Task: estimate the PBEsol on HSE06 geometries result for vanadium at the titanium position in anatase titania (space group #141) (charge +2, spin 1/2, about C1 symmetry, nucleus: Ti with 6 O at 1.88 to 2.23 Å, 2.23 Å from the atom with the most spin) (remark: not checked against measurements; a lower, rearranged state exists; the sign means little, as η is near 1).
Answer: e²qQ/h of ⁴⁷Ti 19.9 MHz

Task: estimate the HSE06 result for O on N's site next to Ti on Al's site in wurtzite AlN (space group P63mc) (charge 0, spin 1, about Cs symmetry, nucleus: Ti with 3 N at 2.06 to 2.14 Å and 1 O at 2.16 Å, part of the defect and with the most spin) (remark: not checked against measurements).
Answer: e²qQ/h of ⁴⁷Ti -11.4 MHz and η_Q 0.84

Task: estimate the DD-PBE0 on HSE06 geometries result for cobalt at the titanium position in antiferrodistortive STO (charge -2, spin 3/2, about Ci symmetry, nucleus: Ti with 6 O at 1.82 to 2.05 Å, 3.85 Å from the atom with the most spin, mean of 2 alike) (remark: not checked against measurements; some of the distortion may be the host's own).
Answer: e²qQ/h of ⁴⁷Ti -18.0 MHz

Task: estimate the DD-PBE0 on HSE06 geometries result for aluminum at the silicon position adjacent to titanium at the silicon position in β-silicon nitride (charge 0, spin 1/2, about C1 symmetry, nucleus: Ti with 4 N at 1.83 to 1.89 Å, part of the defect, 4.48 Å from the atom with the most spin) (remark: not checked against measurements).
Answer: e²qQ/h of ⁴⁷Ti -22.4 MHz

Task: estimate the HSE06 result for Mg on Hf's site next to Ti on Hf's site in HfO2 (space group Pca21) (charge -1, spin 1/2, about C1 symmetry, nucleus: Ti with 7 O at 1.78 to 2.52 Å, part of the defect, 3.53 Å from the atom with the most spin) (remark: not checked against measurements; this charge is never the stable one; the electron may be partly the host's own; the sign means little, as η is near 1).
Answer: e²qQ/h of ⁴⁷Ti -36.4 MHz and η_Q 0.90

Q: What does PBEsol on HSE06 geometries give for F on O's site next to Ti on Hf's site in HfSiO4 (space group I41/amd) (charge 0, spin 1/2, about Cs symmetry, nucleus: Ti with 7 O at 2.01 to 2.33 Å, part of the defect and with the most spin) (remark: not checked against measurements; the sign means little, as η is near 1)?
A: The e²qQ/h of ⁴⁷Ti is -35.4 MHz.